formula	space group	system	theory	result
BiAgF₄(110) slab	I4₁md, #109	slab thickness = 10.8 Å	HISS+SOC	computed direct band gap 4.857 eV
K2HgSeTe	P21/m	(010) surface, 9.1 Å film	r²SCAN+D3(BJ)-ATM	ionisation energy 4.8 eV